Calculated properties

formula & symmetry & case & method & remark & result \\
\hline
interstitial H at the metastable form of the coincidence interface of C54 TiSi2(001) with N-terminated wurtzite AlN(000-1) & - & one solute in every 0.79 nm², 4:9 surface cells coincident, 0.1° twist, AlN lattice strained by 2.5% and 1.9%, axes ordered from a (shortest) to c (longest) & DFT (r2SCAN) & not checked against measurements; an idealized interface, with no sites tried inside the AlN; the clean interface may be only metastable; the conductor would break within itself first; includes a transfer of charge that parted faces wouldn't have & fracture-surface segregation energy of an interstitial solute relative to bulk TiSi$_2$, solute on the AlN side (negative if bound) -2.98 eV \\
anatase TiO2 & I41/amd & Cu on Ti's site, charge -1, spin 1, about D2d symmetry, nucleus: Cu with 6 O at 1.96 to 1.99 Å, part of the defect and with the most spin & hybrid DFT (HSE06) & transition-metal guests' couplings missed their lab check; the orbital term is left out, and may be large & ⁶³Cu anisotropic hyperfine constant b (A∥ = a + 2b) -9.03 MHz \\
HF adsorbed on bare bixbyite-structured In$_2$O$_3$(111) & - & associative (non-dissociative) adsorption at 0.56 nm⁻² & r2SCAN+rVV10 & at best metastable, as a reacted form is lower in r2SCAN+rVV10 & closest nonbonded contact between adsorbate F and surface In 3.16 Å; largest change in F-H bond length on adsorption 0.004 Å \\
interstitial C at the MoSi$_2$(110)/TaN(0001) coincidence interface (tetragonal MoSi$_2$, Ta-terminated WC-type TaN) & - & 1 solute per 0.71 nm², 4:9 surface unit cell match, twist angle 0.1°, TaN strain 2.8% and 2.5% & DFT (PBEsol) & the same calculation in r2SCAN missed its lab check; an idealized interface, with no sites tried inside the TaN; a lower, rearranged form isn't counted; the conductor would break within itself first & Δ(2γ_int) per solute atom in the Rice-Wang model, solute on the TaN fracture surface (negative = embrittling) -0.65 eV \\